Task: estimate the PBEsol, quasi-harmonic to first order result for Th2KSe6 (space group No. 71).
Answer: mean linear thermal expansion at 300 K by PBEsol 16.8 10⁻⁶/K, mean linear thermal expansion from 300 to 1000 K by PBEsol 17.2 10⁻⁶/K and mean Grüneisen parameter at 300 K by PBEsol 1.22

Task: estimate the PBEsol result for ordered RhGa0.5Al0.5 (space group No. 123).
Answer: resistivity at 300 K 7.5 μΩ cm

Q: What does r2SCAN+rVV10 give for anatase-type SnO2?
A: The magnetic moment is 0.00 μB/atom.

Q: What does r2SCAN, averaged at 300 K give for Sn3Se2S (space group No. 11)?
A: The mean hole mass is 0.17 mₑ.

Q: What does r2SCAN, from the Fermi surface give for Pd2MnTe (space group No. 225)?
A: The mean plasma frequency is 2.17 eV.

Q: What does r2SCAN give for PaRbCl6 (space group No. 216)?
A: The volume is 35.6 Å³/atom.

Task: estimate the r2SCAN with spin-orbit coupling result for Nb3TeCl7 (space group No. 156).
Answer: share of the conduction edge's spins on one axis in r2SCAN 94 %, spin splitting at the conduction edge in r2SCAN 1 meV, share of the valence edge's spins on one axis in r2SCAN 67 %, spin splitting at the valence edge in r2SCAN 5 meV and linear coefficient of the conduction edge's spin splitting in r2SCAN 0.06 eV Å

Task: estimate the r2SCAN+rVV10 result for CuLuTe2 (space group No. 160).
Answer: density 7.44 g/cm³, energy above competing phases 27 meV/atom and cohesive energy 4.40 eV/atom

Q: What does a learned potential, Reuss's bound at 300 K, on a structure that the potential relaxed and DFT didn't give for SnAuCu (space group No. 62)?
A: The Reuss bulk modulus at 300 K by a learned potential is 99.2 GPa.

Q: What does the Bethe-Salpeter equation (on r2SCAN's bands, from G0W0's gap) give for Zr2Sr3O7 (space group No. 139)?
A: The calculated photon energy of the first bright exciton (counted from G0W0's gap) is 5.47 eV.

Task: estimate the HSE06 result for cristobalite-like BPO4.
Answer: calculated least direct gap 9.91 eV

Q: What does r2SCAN give for AcAsO4 (space group No. 88)?
A: The hole mass in the heaviest direction is 8.09 mₑ, the holes' distance to the next band at their edge is 0.21 eV, the electrons' least distance to the next band, among the states near their edge is 1.69 eV and the holes' least distance to the next band, among the states near their edge is 0.00 eV.